First-principles data

Crystal & Symmetry & Case & Method & Result \\
\hline
Mg$_{2}$AgCuSb$_{2}$ & R3m & neutral interstitial lithium atom (Li$_{i}$), 24-site supercell & PBE & density of states within about 0.4 eV of the Fermi energy 0.186 states/eV per atom \\
Ca$_{3}$As$_{2}$O$_{8}$ & R$\bar{3}$m & - & r²SCAN & atomic volume 12.7 A^3/atom \\
Al$_{5}$P$_{2}$As$_{3}$ & I$\bar{4}$m2 & (1 0 0) face, 4.0 Å thick & r²SCAN & electron affinity (EA) 3.58 eV \\
Pb5Sn2S4Se3 & C2 & neutral Pb interstitial, 28-atom cell, from the pure elements & PBEsol & defect formation enthalpy ΔH$_{f}$ 2.26 eV \\